Simulation summary

OH-terminated amorphous SiO2 (4.1 OH nm⁻²), reaction [C4H10O3P]* + Ru(dmbd)(CO)3 → [C4H10O3P]Ru(dmbd)(CO)2* + CO (Ru(dmbd)(CO)3 = tricarbonyl(2,3-dimethylbutadiene)ruthenium) at a full inhibitor layer of butylphosphonic acid (bound by BuPO3H2 + OH* → PC4H10O3* + H2O; 3.4 per nm²), slab cell with a surface area of 1.45 nm² / rev-vdW-DF2//r2SCAN+rVV10 (remark: not checked against measurements; an unconfirmed saddle; one patch of a glass that a learned potential made; the slab has a lower form) / apparent activation energy relative to the separated reactants: 0.97 eV / activation energy from the adsorbed state: 1.65 eV
AlN(0001) with every outermost Al atom capped, 75% by NH2 and 25% by NH3, reaction Ru(acac)2(CO)2 → Ru(acac)2(CO)* + CO (Ru(acac)2(CO)2 = bis(acetylacetonato)dicarbonylruthenium), slab cell with a surface area of 1.00 nm² / rev-vdW-DF2//r2SCAN+rVV10 (remark: r2SCAN+rVV10 missed its lab check on barriers; the polar slab has an unscreened field) / apparent activation energy relative to the separated reactants: 1.48 eV
Cu(111) (clean surface), reaction HfCp(NMe2)3 → C11H22HfN3* + H* (by C-H scission; HfCp(NMe2)3 = (cyclopentadienyl)tris(dimethylamido)hafnium) at a full inhibitor layer of 3-hexyne (bound by hexyne → C6H9* + ½ H2; 2.7 per nm²), less one molecule per cell,, slab cell with a surface area of 1.48 nm² / rev-vdW-DF2//r2SCAN+rVV10 (remark: not checked against measurements; an unconfirmed saddle; the inhibitors move aside, over an unknown barrier) / apparent activation energy relative to the separated reactants: 0.28 eV / activation energy from the adsorbed state: 1.12 eV / increase in TS energy caused by the inhibitor, relative to the uninhibited surface, each at its best site: 0.62 eV
Mo(110) (clean surface), reaction [C6H17N2Si]* + Ru(tmm)(CO)3 → [C6H17N2Si]Ru(tmm)(CO)2* + CO (Ru(tmm)(CO)3 = tricarbonyl(trimethylenemethane)ruthenium) at a full inhibitor layer of bis(dimethylamino)dimethylsilane (bound by SiMe2(NMe2)2 → SiC6H17N2* + ½ H2; 2.0 per nm²), slab cell with a surface area of 1.54 nm² / r2SCAN+rVV10 (remark: not checked against measurements; from a constrained structure, not a true saddle; the true top may be higher) / apparent activation energy relative to the separated reactants: 1.54 eV / activation energy from the adsorbed state: 2.02 eV
Ru(0001) (clean surface), reaction [C2H5S]* + HfCl4 → Cl* + [C2H5S]HfCl3 at a full inhibitor layer of diethyl sulfide (bound by Et2S → C2H5S* + C2H5*; 2.5 per nm²), slab cell with a surface area of 1.57 nm² / optB88-vdW//r2SCAN+rVV10 (remark: not checked against measurements; from a constrained structure, not a true saddle; the products lie above the transition state) / apparent activation energy relative to the separated reactants: 0.25 eV
OH-terminated amorphous Ta2O5 (4.7 OH nm⁻²), reaction MoO2Br2 → MoO2Br* + Br*, slab cell with a surface area of 1.27 nm² / rev-vdW-DF2//r2SCAN+rVV10 (remark: r2SCAN+rVV10 missed its lab check on barriers; a higher saddle may lie on the way; one patch of a glass that a learned potential made; other bonds change too; the saddle may be that of another motion; the slab has a lower form) / apparent activation energy relative to the separated reactants: -1.23 eV
β-Si3N4(0001) (NH2: 6.0 nm⁻², NH: 6.0 nm⁻²), etch step (*N)2SiF2 + HF(g) + iPrOH(g) → (*N)SiF3 + *NH + CH3(CH(CH3)(OH))(g) (HF breaking the Si-N back bond, with iPrOH as the proton's relay; once the site has reacted with 1 HF; the site also has a dative bond to *NH2), 1.50 nm² slab model / RPBE//r2SCAN+rVV10 (remark: r2SCAN+rVV10 missed its lab check on barriers; a lower path may exist) / ETS (relative to separated reactants): 1.12 eV / backward barrier from the surface-bound products: 0.80 eV
Cu2O(100) with 5.6×10¹⁴ cm⁻² bridging OH (copper native oxide model), reaction [C2H5O]* + MoCl5 → Cl* + [C2H5O]MoCl4 at a full inhibitor layer of ethanol (bound by EtOH + OH* → C2H5O* + H2O; 5.6 per nm²), slab cell with a surface area of 1.43 nm² / rev-vdW-DF2//r2SCAN+rVV10 (remark: not checked against measurements; from a constrained structure, not a true saddle) / apparent activation energy relative to the separated reactants: 0.28 eV
low-k organosilicate glass (SiCOH) with a 1:3 CH3:Si ratio (Si30C10O55H30 supercell), reaction Si-O + HF → Si-F + H-O of one molecule with one Si-O bond, attack on Si bonded to 4 O, cleaving one typical 1.6 Å bond to O that bridges 2 Si at 164° / PBE0-D3(BJ) on r2SCAN+rVV10 geometries (remark: barely checked against measurements; the glass is a bond-switching model; probably about 0.2 eV too low, to judge by coupled cluster on molecules; the highest of 2 saddles; a higher saddle may lie on the way) / saddle-point energy (isolated molecule + pristine glass taken as zero): 1.12 eV / ETS − E(lowest state of the molecule beside the bond): 1.47 eV
pristine TiN(100), reaction [C4H9S]* + TiCl4 → Cl* + [C4H9S]TiCl3 at a full inhibitor layer of butanethiol (bound by BuSH → C4H9S* + ½ H2; 5.6 per nm²), less one molecule per cell,, slab cell with a surface area of 1.78 nm² / rev-vdW-DF2//r2SCAN+rVV10 (remark: not checked against measurements; from a constrained structure, not a true saddle; the reference layer relaxed to a lower form) / apparent activation energy relative to the separated reactants: 0.86 eV
W(110) (clean surface), reaction MoCl5 → MoCl4* + Cl* at a full inhibitor layer of p-toluidine (bound by toluidine → C7H8N* + ½ H2; 2.0 per nm²), less one molecule per cell,, slab cell with a surface area of 1.48 nm² / rev-vdW-DF2//r2SCAN+rVV10 (remark: not checked against measurements; from a constrained structure, not a true saddle) / apparent activation energy relative to the separated reactants: -6.93 eV / activation energy from the adsorbed state: 0.15 eV / increase in TS energy caused by the inhibitor, relative to the uninhibited surface, each at its best site: -0.79 eV
OH-terminated amorphous HfO2 (6.7 OH nm⁻²), reaction O-H* + Hf(MeCp)2Me(OMe) → O-Hf(MeCp)2(OMe)* + CH4 (Hf(MeCp)2Me(OMe) = methoxo(methyl)bis(methylcyclopentadienyl)hafnium) at a full inhibitor layer of bis(dimethylamino)dimethylsilane (bound by SiMe2(NMe2)2 + H* → SiC4H12N* + C2H7N; 1.7 per nm²), less one molecule per cell,, slab cell with a surface area of 1.19 nm² / rev-vdW-DF2//r2SCAN+rVV10 (remark: not checked against measurements; a spectator ligand has slipped on or left its metal; one patch of a glass that a learned potential made) / apparent activation energy relative to the separated reactants: 0.55 eV / activation energy from the adsorbed state: 1.78 eV / increase in TS energy caused by the inhibitor, relative to the uninhibited surface, each at its best site: 0.95 eV / final-state energy with products adsorbed, relative to reactants at infinite separation: -1.78 eV / energy of the separated products relative to the separated reactants: -1.57 eV
OH-terminated amorphous TiO2 (4.1 OH nm⁻²), reaction O-H* + TiCl4 → O-TiCl3* + HCl at a full inhibitor layer of bis(dimethylamino)dimethylsilane (bound by SiMe2(NMe2)2 + H* → SiC4H12N* + C2H7N; 2.0 per nm²), less one molecule per cell,, slab cell with a surface area of 1.46 nm² / r2SCAN+rVV10 (remark: not checked against measurements; one patch of a glass that a learned potential made) / apparent activation energy relative to the separated reactants: -0.47 eV / activation energy from the adsorbed state: 0.59 eV / increase in TS energy caused by the inhibitor, relative to the uninhibited surface, each at its best site: 0.61 eV / final-state energy with products adsorbed, relative to reactants at infinite separation: -1.00 eV / energy of the separated products relative to the separated reactants: -0.49 eV
hydroxylated monoclinic ZrO2(-111) with 4.5 bridging OH nm⁻², reaction O-[C3H9Si]* + HfCl4 → O-HfCl3* + [C3H9Si]Cl at a full inhibitor layer of (dimethylamino)trimethylsilane (bound by SiMe3(NMe2) + H* → SiC3H9* + C2H7N; 3.0 per nm²), slab cell with a surface area of 1.33 nm² / ωB97M-V//r2SCAN+rVV10 (remark: not checked against measurements; the top may be a constrained point on the way into the layer) / apparent activation energy relative to the separated reactants: 0.35 eV
Co(0001) (clean surface), reaction Ru(tmm)(CO)3 → C7H5O3Ru* + H* (by C-H scission; Ru(tmm)(CO)3 = tricarbonyl(trimethylenemethane)ruthenium) at a full inhibitor layer of ethanol (bound by EtOH → C2H5O* + ½ H2; 5.4 per nm²), less one molecule per cell,, slab cell with a surface area of 1.47 nm² / r2SCAN+rVV10 (remark: not checked against measurements; the inhibitors move aside, over an unknown barrier; the reference layer relaxed to a lower form; the top may be a constrained point on the way into the layer) / apparent activation energy relative to the separated reactants: 0.55 eV / increase in TS energy caused by the inhibitor, relative to the uninhibited surface, each at its best site: 2.94 eV
bare amorphous Al2O3, reaction MoOCl4 → MoOCl3* + Cl*, 1.11 nm² cell / optB88-vdW//r2SCAN+rVV10 (remark: r2SCAN+rVV10 missed its lab check on barriers; one patch of a glass that a learned potential made) / apparent activation energy relative to the separated reactants: -1.43 eV
hydrogenated amorphous silicon carbon nitride (SiCN:H) with 39 at.% H (model composition Si36N22C28H54), reaction Si-N + HF → Si-F + H-N of one molecule with one Si-N bond, at one 1.76 Å bond chosen for a low-energy saddle point, where the attacked Si has 1 H, 1 N and 2 C neighbours and the leaving N has 3 Si, its other bonds lying at 106° and 117° to this one / r2SCAN on r2SCAN+rVV10 geometries (remark: barely checked against measurements; the glass is a bond-switching model; probably about 0.2 eV too low, to judge by coupled cluster on molecules; the highest of 2 saddles) / saddle-point energy (isolated molecule + pristine glass taken as zero): -0.05 eV / ETS − E(lowest state of the molecule beside the bond): 0.31 eV
amorphous phase of HfSiO4, reaction Si-O + H2 → Si-H + H-O of one molecule with one Si-O bond, one representative site: d(Si–O) = 1.65 Å, attacked Si neighbors 4 O, leaving O neighbors 1 Si + 2 Hf, ∠Si–O–X = 95°, 127° from this bond / rev-vdW-DF2 on r2SCAN+rVV10 geometries (remark: barely checked against measurements; a learned potential made the glass; other bonds change too; probably about 0.2 eV too low, to judge by coupled cluster on molecules; the search is unsure in glasses with a metal; a higher saddle may lie on the way) / saddle-point energy (isolated molecule + pristine glass taken as zero): 2.61 eV / ETS − E(lowest state of the molecule beside the bond): 2.64 eV